First-principles data

Within r²SCAN shifted to the HSE06 gap, Na4NpO4(OH)3·2H2O [P-1] is found to have an absorption threshold for vertical transitions at α = 1 μm⁻¹ of 4.38 eV, a calculated absorption threshold measured from the band-gap energy of 0.79 eV, an absorption threshold for vertical transitions at α = 10 μm⁻¹ of 4.73 eV, a direct-transition absorption coefficient α(589 nm) of 0.00 per μm and a limiting efficiency of a 0.5-micrometre-thick solar cell based on the direct absorption spectrum of 0.2 %.
Within r²SCAN shifted to the HSE06 gap, KLa₅V₂O₁₃ [C2/m] is found to have an absorption threshold for vertical transitions at α = 1 μm⁻¹ of 4.64 eV, a calculated absorption threshold measured from the band-gap energy of 0.23 eV, an absorption threshold for vertical transitions at α = 10 μm⁻¹ of 5.33 eV, a direct-transition absorption coefficient α(589 nm) of 0.00 per μm and a limiting efficiency of a 0.5-micrometre-thick solar cell based on the direct absorption spectrum of 0.0 %.
Within r²SCAN shifted to the HSE06 gap, magnesium aluminate [R3m] is found to have an absorption threshold for vertical transitions at α = 1 μm⁻¹ of 6.65 eV, a calculated absorption threshold measured from the band-gap energy of 0.29 eV, an absorption threshold for vertical transitions at α = 10 μm⁻¹ of 7.61 eV, a direct-transition absorption coefficient α(589 nm) of 0.00 per μm and a limiting efficiency of a 0.5-micrometre-thick solar cell based on the direct absorption spectrum of 0.0 %.
Within r²SCAN shifted to the HSE06 gap, CaSO3 [Ama2] is found to have an absorption threshold for vertical transitions at α = 1 μm⁻¹ of 6.36 eV, a calculated absorption threshold measured from the band-gap energy of 0.05 eV, an absorption threshold for vertical transitions at α = 10 μm⁻¹ of 6.65 eV, a direct-transition absorption coefficient α(589 nm) of 0.00 per μm and a limiting efficiency of a 0.5-micrometre-thick solar cell based on the direct absorption spectrum of 0.0 %.